Computed values

r²SCAN+rVV10 predicts that hexagonal CsCaAs (P63/mmc) has a mass density of 3.48 g/cm³, an E_hull (compound itself excluded from the hull) of 250 meV/atom and an atomisation energy per atom of 2.85 eV atom⁻¹.

r2SCAN meta-GGA gives orthorhombic Sr2Rh5B4 (Fmmm) a mass density of 7.76 g/cm³, an E_hull (compound itself excluded from the hull) of 1 meV/atom, an atomisation energy per atom of 5.69 eV atom⁻¹ and a DOS(E_F) of 0.41 per eV per atom.

r²SCAN+rVV10 predicts that tetragonal YSb2O4Cl (P4/mmm) has a mass density of 5.83 g/cm³, an E_hull (compound itself excluded from the hull) of 19 meV/atom and an atomisation energy per atom of 5.11 eV atom⁻¹.

r2SCAN meta-GGA gives cubic Ca2NiPt (Pm-3m) a mass density of 6.78 g/cm³, an E_hull (compound itself excluded from the hull) of 210 meV/atom, an atomisation energy per atom of 4.04 eV atom⁻¹ and a DOS(E_F) of 0.32 per eV per atom.

r2SCAN meta-GGA predicts that NpPd2As2 (I4/mmm) has a mass density of 10.55 g/cm³, an E_hull (compound itself excluded from the hull) of 69 meV/atom, an atomisation energy per atom of 4.42 eV atom⁻¹ and a DOS(E_F) of 0.30 per eV per atom.

r²SCAN+rVV10 predicts that ThTiSb (I4/mmm) (no spin) has a mass density of 8.89 g/cm³, an atomisation energy per atom of 5.36 eV atom⁻¹ and a DOS(E_F) of 0.967 per eV per atom.

r2SCAN meta-GGA gives orthorhombic Na2ZnO2 (Ibam) a mass density of 3.64 g/cm³, an E_hull (compound itself excluded from the hull) of 30 meV/atom and an atomisation energy per atom of 3.37 eV atom⁻¹.

r2SCAN meta-GGA gives tetragonal ThRu2Ge2 (I4/mmm) a mass density of 10.56 g/cm³, an atomisation energy per atom of 6.00 eV atom⁻¹ and a DOS(E_F) of 0.45 per eV per atom.

r²SCAN+rVV10 gives orthorhombic TlAlSi2As4 (Ima2) a mass density of 4.43 g/cm³, an E_hull (compound itself excluded from the hull) of 149 meV/atom and an atomisation energy per atom of 3.57 eV atom⁻¹.

r2SCAN meta-GGA gives tetragonal LaZrAs (I4/mmm) a mass density of 6.77 g/cm³, an E_hull (compound itself excluded from the hull) of 93 meV/atom, an atomisation energy per atom of 5.30 eV atom⁻¹ and a DOS(E_F) of 0.55 per eV per atom.

r²SCAN+rVV10 gives LiReAl (P4/nmm) a mass density of 8.07 g/cm³, an E_hull (compound itself excluded from the hull) of 58 meV/atom, an atomisation energy per atom of 4.63 eV atom⁻¹ and a DOS(E_F) of 0.61 per eV per atom.

r2SCAN meta-GGA predicts that rhombohedral GdCuO3 (R-3c) has a mass density of 8.24 g/cm³, an E_hull (compound itself excluded from the hull) of 44 meV/atom and an atomisation energy per atom of 5.49 eV atom⁻¹.

r2SCAN meta-GGA predicts that Mo3Ge4Si2 (I4/mmm) has a mass density of 7.78 g/cm³, an E_hull (compound itself excluded from the hull) of 28 meV/atom, an atomisation energy per atom of 4.87 eV atom⁻¹ and a DOS(E_F) of 0.12 per eV per atom.

r2SCAN meta-GGA gives orthorhombic NaVN2 (Cmce) a mass density of 2.91 g/cm³ and an atomisation energy per atom of 4.65 eV atom⁻¹.

r2SCAN meta-GGA gives hexagonal Ru2B (P63/mmc) a mass density of 10.45 g/cm³, an E_hull (compound itself excluded from the hull) of 60 meV/atom, an atomisation energy per atom of 6.44 eV atom⁻¹ and a DOS(E_F) of 0.46 per eV per atom.

r²SCAN+rVV10 gives orthorhombic KLiO2 (Cmme) a mass density of 2.65 g/cm³, an E_hull (compound itself excluded from the hull) of 38 meV/atom and an atomisation energy per atom of 3.45 eV atom⁻¹.